First-principles data

[transition-state theory on r2SCAN+rVV10] methylated amorphous SiO2 (a model of SiOCH), with 2.8 Si-CH3 and 1.4 OH per nm², dimethylbis(methylcyclopentadienyl)hafnium adsorbed, 1.45 nm² cell (remark: not checked against measurements; one patch of a glass that a learned potential made; the slab may have a lower form): Arrhenius activation energy of molecular desorption (250 °C) = 0.69 eV, log10 of the prefactor of molecular desorption in s⁻¹ (250 °C) = 17.7, log10 of the rate constant of molecular desorption in s⁻¹ (150 °C) = 9.4, log10 of the rate constant of molecular desorption in s⁻¹ (250 °C) = 11.0, log10 of the rate constant of molecular desorption in s⁻¹ (350 °C) = 12.1, log10 of the rate constant of molecular desorption in s⁻¹ (450 °C) = 12.8